Simulation summary

1. Ag2GaBTe2Se2 (C2, monoclinic): optB88-vdW (remark: doubtful: it includes the strain energy of another functional's geometry) formation energy -0.1 eV/atom
2. Cd3Zn2Se3STe (Cm, monoclinic), -1% uniaxial strain along [010]: GGA-PBEsol energy relative to the unstrained cell 0.450 meV/atom, uniaxial stress, positive in tension -0.557 GPa
3. CaMgIn2 (Fm-3m, cubic): r²SCAN volume 25 Å³/atom
4. Sr6ZrO8 (Fm-3m, cubic), at 8 GPa: DD-RSH-CAM calculated smallest direct gap 7.030 eV
5. TaNbZnNi (P4mm, tetragonal): PET-OMat-S (machine-learned potential) bulk modulus 160 GPa
6. CaRh3Ga2 (P6/mmm, hexagonal), on the lattice of LaRh3Ga2: GGA-PBEsol Drude plasma energy (mean over directions) 5.162 eV, Drude plasma energy (in the basal plane) 3.417 eV, Drude plasma energy (along c) 7.521 eV, resistivity times mean free path, ρλ (mean over directions) 11.67 10⁻¹⁶ Ω m², resistivity times mean free path, ρλ (in the basal plane) 21.02 10⁻¹⁶ Ω m², resistivity times mean free path, ρλ (along c) 6.174 10⁻¹⁶ Ω m²
7. SrZn5 (P6/mmm): optB88-vdW formation energy -0.2 eV/atom
8. TiNi2 (Cmcm, orthorhombic), +1% uniaxial strain along [010]: SevenNet-0 (machine-learned potential) volume 12 Å³/atom
9. Cd4Hg2Se4TeS (Cm): Stillinger-Weber (force field) volume 28 Å³/atom
10. MgIr2Sn2 (P-3m1, trigonal): MACE-MPA-0 (machine-learned potential) elastic constant C44 42.43 GPa, Poisson's ratio (Hill average) 0.327, longitudinal speed of sound in a polycrystal 3.991 km/s, transverse speed of sound in a polycrystal 2.024 km/s, elastic Debye temperature 252.5 K
11. aluminum diboride (AlB2) (P6/mmm, hexagonal): GGA-PBEsol density of states within about 0.4 eV of the Fermi level 0.124 states/eV per atom
12. Ca2TiSnO6 (Fm-3m): mBEEF volume 12 Å³/atom
13. AgNi3AuSn (R3m, rhombohedral): r²SCAN+rVV10 (remark: doubtful: the cell and its end members may not have kept one structure) energy of mixing from AgNi4Sn and AgAu4Sn in the F-43m structure 45.52 meV/atom
14. NbVO5 (P21/m, monoclinic): LDA+U (remark: doubtful) hole mass (harmonic mean over directions) 2.191 m_e
15. magnesium oxide (MgO), +2.25% uniaxial strain along [111]: r²SCAN lattice constant a 4.219 Å, density 3.567 g/cm³, mean distance to the nearest neighbour 2.109 Å, shortest distance from Mg to its first shell of neighbours 2.109 Å, longest distance from Mg to its first shell of neighbours 2.109 Å, mean transverse strain -0.289 %; vs observed: unstrained MgO (Fm-3m): a = 4.213 Å (bulk), density = 3.58 g/cm³ (Irtran 5)
16. Ruddlesden–Popper Sr4Ti3O10: GGA-PBEsol static dielectric constant 307; vs observed: static permittivity = 76.1 (ceramic, at 2.2 GHz)
17. Hf2SnS6 (C2/m, monoclinic): r²SCAN+D3(BJ) lattice constant a 19.03 Å, lattice constant b 3.633 Å, lattice constant c 5.923 Å, density 5.417 g/cm³, mean distance to the nearest neighbour 2.525 Å, β of the conventional cell 90.73 °
18. Hg6S5Se (C2/m): r²SCAN (remark: without LO-TO splitting) highest zone-center phonon frequency 229 cm-1
19. YCu2GeP (I4mm, tetragonal): PET-OMat-S (machine-learned potential) formation energy -0.6 eV/atom
20. RhPt3 (Pmmm, orthorhombic): r²SCAN-L calculated band gap 0.0 eV
21. SiC (Imm2), at 15 GPa: vdW-DF2 calculated band gap 1.2 eV; vs observed: SiC (4H, P63mc) at ambient pressure: band gap = 3.23 eV (approximate)
22. MgCd2SeSTe (Cm, monoclinic): GGA-PBEsol (remark: doubtful) static dielectric constant 10
23. In2Te (Cmcm, orthorhombic), +2% biaxial strain in the (100) plane, other dimensions held: PET-OMAD-S (machine-learned potential) (remark: without LO-TO splitting) highest zone-center phonon frequency 107 cm-1
24. LuClI2 (P21/m, monoclinic): HSE06+D3(BJ) (remark: doubtful) mean electron effective mass 0.78 m_e